Simulation summary

glassy Fe$_{0.69}$Ta$_{0.1}$Si$_{0.16}$P$_{0.05}$ was studied in DFT-r2SCAN (remark: a learned potential made the glass), where its constant-volume specific heat (harmonic approximation, 100 K) equals 0.208 J g⁻¹ K⁻¹, its constant-volume specific heat (harmonic approximation, 150 K) equals 0.285 J g⁻¹ K⁻¹, its constant-volume specific heat (harmonic approximation, 200 K) equals 0.327 J g⁻¹ K⁻¹, its constant-volume specific heat (harmonic approximation, 250 K) equals 0.352 J g⁻¹ K⁻¹, its constant-volume specific heat (harmonic approximation, 300 K) equals 0.366 J g⁻¹ K⁻¹ and its constant-volume specific heat (harmonic approximation, 400 K) equals 0.382 J g⁻¹ K⁻¹.
Within r2SCAN+rVV10, B$_{0.56}$Si$_{0.23}$Ca$_{0.21}$O$_{1.51}$ glass (remark: a learned potential made the glass; the cells have voids) is found to have a constant-volume specific heat (harmonic approximation, 500 K) of 1.06 J g⁻¹ K⁻¹ and a constant-volume specific heat (harmonic approximation, 600 K) of 1.13 J g⁻¹ K⁻¹.
Within r2SCAN+rVV10, Ge$_{0.42}$As$_{0.17}$Sb$_{0.1}$Te$_{0.31}$ glass (remark: a learned potential made the glass) is found to have a constant-volume specific heat (harmonic approximation, 100 K) of 0.193 J g⁻¹ K⁻¹, a constant-volume specific heat (harmonic approximation, 150 K) of 0.225 J g⁻¹ K⁻¹, a constant-volume specific heat (harmonic approximation, 200 K) of 0.240 J g⁻¹ K⁻¹, a constant-volume specific heat (harmonic approximation, 250 K) of 0.248 J g⁻¹ K⁻¹, a constant-volume specific heat (harmonic approximation, 300 K) of 0.252 J g⁻¹ K⁻¹ and a constant-volume specific heat (harmonic approximation, 400 K) of 0.257 J g⁻¹ K⁻¹.
Si$_{0.6}$Ba$_{0.4}$O$_{1.6}$ glass was studied in r2SCAN+rVV10 (remark: a learned potential made the glass), where its constant-volume specific heat (harmonic approximation, 500 K) equals 0.556 J g⁻¹ K⁻¹ and its constant-volume specific heat (harmonic approximation, 600 K) equals 0.584 J g⁻¹ K⁻¹.